First-principles data

formula  symmetry  case  theory  remark  result
cubic silicon  #227  substitutional O on the Si site at the interstitial-type Frank partial dislocation, Burgers vector 1/3⟨111⟩, line along ⟨110⟩, fault plane (111), core structure: 5/7 ring, with every atom fourfold, one defect per 15.4 Å of line  HSE06 on r2SCAN geometries  the same calculation in r2SCAN missed its lab check  dislocation binding energy for a Fermi level 0.19 eV above the valence band maximum, positive if attractive 2.27 eV; dislocation binding energy for a Fermi level 0.8 eV above the valence band maximum, positive if attractive 2.27 eV
SiC  F-43m  N on C's site at the Si core of the 30° Shockley partial, Burgers vector 1/6⟨112⟩, line along ⟨110⟩, glide plane (111), core structure: glide set, with its core atoms paired along the line, one defect per 12.3 Å of line  DFT (r2SCAN)  this method missed its lab check in Si  dislocation binding energy for a Fermi level 0.49 eV above the valence band maximum, positive if attractive 0.28 eV; dislocation binding energy for a Fermi level 1.72 eV above the valence band maximum, positive if attractive 0.28 eV